Hydrogen incorporated on the carbon sublattice in 3C-carborundum (F-43m) (1E20 defects/cm3 of charge +1, H shifted off its lattice site (interstitial-like, adjacent vacancy), no phonon scattering by carriers, single-mode RTA, 300 K) was studied in PBEsol (partly with r2SCAN force constants) + T-matrix and Boltzmann transport (remark: the same calculation in r2SCAN missed its lab check on dopants that give free carriers; the defect's scattering is probably a little low; may not be converged in the phonon mesh; from a small supercell, whose images affect the defect strongly), where its phonon frequency at 50% cumulative lattice thermal conductivity equals 2.0 THz and its phonon mean free path ℓ at which the normalised accumulated κ is 50% equals 1500 nm.